Formula, Symmetry, Case, Method, Thermoelectric power for 10¹⁹ electrons/cm³ at 600 K in the DOS scattering model [μV/K], Seebeck coefficient at 600 K and a hole concentration of 10¹⁹ cm⁻³ (scattering rate proportional to the DOS) [μV/K]
zinc-blende GeSi, -, "temperature: 600, bands: hse06, doping: 19", "Boltzmann transport with scattering in proportion to the density of states (r²SCAN's bands fitted to HSE06's, with spin-orbit coupling)", -351, 269
Pb₂Sb₂Te₄S, No. 164, "temperature: 600, bands: hse06, doping: 19", "Boltzmann transport with scattering in proportion to the density of states (r²SCAN's bands fitted to HSE06's, without spin-orbit coupling)", -145, 155
SiTeS, No. 14, "temperature: 600, bands: hse06, doping: 19", "Boltzmann transport with scattering in proportion to the density of states (r²SCAN's bands fitted to HSE06's, with spin-orbit coupling)", -427, 526
BiInSe₃, No. 160, "temperature: 600, bands: hse06, doping: 19", "Boltzmann transport with scattering in proportion to the density of states (r²SCAN's bands fitted to HSE06's, with spin-orbit coupling)", -169, 236
Zn₄Se₃S, No. 121, "temperature: 600, bands: hse06, doping: 19", "Boltzmann transport with scattering in proportion to the density of states (r²SCAN's bands fitted to HSE06's, with spin-orbit coupling)", -116, 343
alpha-As₂Te₃, No. 12, "temperature: 600, bands: hse06, doping: 19", "Boltzmann transport with scattering in proportion to the density of states (r²SCAN's bands fitted to HSE06's, with spin-orbit coupling)", -182, 268
Ga₂SiTe, No. 122, "temperature: 600, bands: hse06, doping: 19", "Boltzmann transport with scattering in proportion to the density of states (r²SCAN's bands fitted to HSE06's, with spin-orbit coupling)", -357, 222
Hg₂CdTe₃, No. 9, "temperature: 600, bands: hse06, doping: 19", "Boltzmann transport with scattering in proportion to the density of states (r²SCAN's bands fitted to HSE06's, with spin-orbit coupling)", -5, -218
stannite Cu2CdSiTe4, I-42m, "temperature: 600, bands: hse06, doping: 19", "Boltzmann transport with scattering in proportion to the density of states (r²SCAN's bands fitted to HSE06's, with spin-orbit coupling)", -225, 280
InGeSe3, P-31m, "temperature: 600, bands: hse06, doping: 19", "Boltzmann transport with scattering in proportion to the density of states (r²SCAN's bands fitted to HSE06's, with spin-orbit coupling)", -109, 444
Th3PN3, R3m, "temperature: 600, bands: hse06, doping: 19", "Boltzmann transport with scattering in proportion to the density of states (r²SCAN's bands fitted to HSE06's, with spin-orbit coupling)", -354, 318